Calculated properties

formula & symmetry & functional & remark & result \\
\hline
Li2MgHgN2 & R3m & DFT (PBEsol) & - & stiffness matrix element C44 71.33 GPa; ν (Hill average) 0.283; polycrystalline longitudinal sound velocity 4.983 km s⁻¹; S-wave velocity of the polycrystalline material 2.740 km s⁻¹; θ$_D$ from the mean sound velocity 401.1 K \\
In$_5$P$_2$AsSb$_2$ & R3m, rhombohedral & DFT (PBEsol) & - & stiffness matrix element C44 21.41 GPa; ν (Hill average) 0.304; Vickers hardness predicted by an empirical model 3.551 GPa; polycrystalline longitudinal sound velocity 3.944 km s⁻¹; S-wave velocity of the polycrystalline material 2.092 km s⁻¹; θ$_D$ from the mean sound velocity 225.3 K \\
Ga$_2$Al$_2$P$_3$Sb & R3m, rhombohedral & GFN1-xTB (tight binding) & - & stiffness matrix element C44 27.14 GPa; ν (Hill average) 0.306; Vickers hardness predicted by an empirical model 4.607 GPa; polycrystalline longitudinal sound velocity 5.444 km s⁻¹; S-wave velocity of the polycrystalline material 2.877 km s⁻¹; θ$_D$ from the mean sound velocity 336.8 K \\
MoAg$_8$ & I4/mmm, tetragonal & SevenNet-l3i5 (machine-learned potential) & - & stiffness matrix element C44 41.00 GPa; ν (Hill average) 0.368; polycrystalline longitudinal sound velocity 3.681 km s⁻¹; S-wave velocity of the polycrystalline material 1.683 km s⁻¹; θ$_D$ from the mean sound velocity 214.7 K \\
BGa$_3$Al$_4$N$_8$ & P3m1, trigonal & PET-MAD-S 1.6 (machine-learned potential) & - & stiffness matrix element C44 101.2 GPa; ν (Hill average) 0.328; Vickers hardness predicted by an empirical model 11.95 GPa; polycrystalline longitudinal sound velocity 8.342 km s⁻¹; S-wave velocity of the polycrystalline material 4.217 km s⁻¹; θ$_D$ from the mean sound velocity 647.8 K \\
HfPtTi$_2$S$_8$ & P3m1, trigonal & rVV10 & - & stiffness matrix element C44 13.15 GPa; ν (Hill average) 0.238 \\
MgScPt & I4mm & PET-OMat-S (machine-learned potential) & - & stiffness matrix element C44 44.45 GPa; ν (Hill average) 0.303; polycrystalline longitudinal sound velocity 4.020 km s⁻¹; S-wave velocity of the polycrystalline material 2.137 km s⁻¹; θ$_D$ from the mean sound velocity 266.7 K \\
LiCuGa$_2$Se$_4$ & I$\bar{4}$2m, tetragonal & PET-OMat-S (machine-learned potential) & - & stiffness matrix element C44 29.92 GPa; ν (Hill average) 0.292; polycrystalline longitudinal sound velocity 4.102 km s⁻¹; S-wave velocity of the polycrystalline material 2.224 km s⁻¹; θ$_D$ from the mean sound velocity 259.6 K \\
Zn$_6$S$_3$Se$_2$Te & P$\bar{4}$m2, tetragonal & Stillinger-Weber (force field) & - & stiffness matrix element C44 42.07 GPa; ν (Hill average) 0.326; polycrystalline longitudinal sound velocity 5.348 km s⁻¹; S-wave velocity of the polycrystalline material 2.720 km s⁻¹; θ$_D$ from the mean sound velocity 321.4 K \\
YHBrI & P6$_3$mc, hexagonal & MACE-MPA-0+D3(BJ) (machine-learned potential) & - & stiffness matrix element C44 6.09 GPa; ν (Hill average) 0.194 \\
AgCu & Pm$\bar{3}$m, cubic & optB88-vdW & - & stiffness matrix element C44 71.21 GPa; ν (Hill average) 0.407 \\
LaAuSi$_2$ & R$\bar{3}$m, rhombohedral & PET-OMAD-S (machine-learned potential) & doubtful: it relaxed to a cell whose proportions differ from the given one's by over 8% & stiffness matrix element C44 33.70 GPa; ν (Hill average) 0.354; polycrystalline longitudinal sound velocity 3.718 km s⁻¹; S-wave velocity of the polycrystalline material 1.767 km s⁻¹; θ$_D$ from the mean sound velocity 217.2 K \\